DFT results

AuAg2S2 (I4/mmm), (101) surface, 3.6 Å film by DFT-PBEsol -> work function 5.8 eV
Pt4 S1 Se2 Te5 (P3m1), neutral selenium vacancy (site 2 of 2), 36-atom cell, from the pure elements by SevenNet-0 (machine-learned potential) (remark: doubtful: it includes the strain energy of another functional's geometry) -> formation energy 0.6 eV